alpha-SnO [P4/nmm], freestanding sheet, 5-layer by PBE+D2 → electron affinity 4.0 eV; vs measured: SnO (P4/nmm): electron affinity = 3.8 eV (printed film about 4 nm thick, UPS)